| formula | symmetry | case | functional | result |
|---|---|---|---|---|
| o-SiP | - | - | r2SCAN + SOC | intrinsic charge-carrier density (n_i, 600 K) 1.4e+14 cm⁻³ |
| MnPd6Au2 | P-1 | 197Au Mössbauer spectrum | r2SCAN meta-GGA | Au quadrupole splitting 0.53 mm/s; electric field gradient (EFG) V_zz at gold nuclei 4.92 ×10²¹ V/m²; asymmetry parameter of the electric field gradient at Au 0.38 |